First-principles data

Task: estimate the HSE12s result for AlGaP2 (R3m, no. 160) (remark: without LO-TO splitting).
Answer: highest phonon wavenumber at q = 0 (without LO–TO splitting) 465 cm⁻¹

Q: What does r2SCAN meta-GGA give for Cd2SnSiN4 (I-4) (on the lattice of Zn2SnSiN4)?
A: The lowest zone-centre optic mode frequency (negative when imaginary) is 90.37 cm⁻¹, the one-third of the trace of the high-frequency dielectric tensor is 5.697 and the n∞ (orientational average) is 2.387.

Task: estimate the DFT (PBEsol) result for InCuSe2 (R3m, no. 160) (on the lattice of CuInS2).
Answer: average nearest-neighbor distance 2.344 Å and mean distance between the selenium site and the 4 closest atoms 2.417 Å

Task: estimate the HSE06 hybrid DFT result for ScHfB4 (P6/mmm, no. 191).
Answer: C33 446.7 GPa, C44 237.0 GPa, νH 0.106, polycrystalline longitudinal sound velocity 8.620 km/s, aggregate shear-wave velocity VS 5.723 km/s and Debye temperature from elastic constants 867.5 K

Q: What does r2SCAN+D4 give for Zn2CaRbKSe4 (Cm, no. 8)?
A: The one-third of the trace of the high-frequency dielectric tensor is 4.574 and the n∞ (orientational average) is 2.139.

Task: estimate the PET-OMAD-S (machine-learned potential) result for Sc2SeS (R3m, no. 160).
Answer: K0 96 GPa

Task: estimate the r2SCAN meta-GGA result for Ga2Al3PSb4 (R3m) (+3% shear strain between [0001] and [11-20]).
Answer: energy difference ΔE with respect to the unstrained lattice 2.438 meV/atom and shear stress component 0.954 GPa

Q: What does r2SCAN meta-GGA give for TiTaSi2P2 (P4mm, no. 99)?
A: The cell volume per atom is 14.9 Å³/atom.

Q: What does DFT (PBEsol) give for V2Pd (Fd-3m) (remark: doubtful)?
A: The electrical resistivity at 300 K is 67.6 μΩ cm.

Q: What does DFT-LDA give for PtAl4 (I4/mmm)?
A: The formation energy is -0.39 eV per atom.

Task: estimate the LDA (VWN)+SOC result for ZnY2Mg (Fm-3m, no. 225).
Answer: calculated band gap 0.00 eV

Q: What does MACE-MPA-0 (machine-learned potential) give for Ag3As (Pmmn, no. 59) (remark: without LO-TO splitting)?
A: The highest phonon wavenumber at q = 0 (without LO–TO splitting) is 136 cm⁻¹.

Task: estimate the HSE06 hybrid DFT result for Nb5ZrN6 (R32, no. 155).
Answer: density of states within about 0.4 eV of the Fermi energy 0.278 states/eV per atom

Q: What does GFN1-xTB (tight binding) give for Al4PAs3 (Amm2)?
A: The cell volume per atom is 21.5 Å³/atom.

Q: What does optPBE-vdW give for AlGa2AuBa (I-4m2, no. 119)?
A: The formation energy is -0.51 eV per atom.

Q: What does DFT (PBEsol) give for Hg5S2SeTe2 (C2/m) (on the lattice of Sn5S2SeTe2)?
A: The lowest zone-centre optic mode frequency (negative when imaginary) is -74.43 cm⁻¹.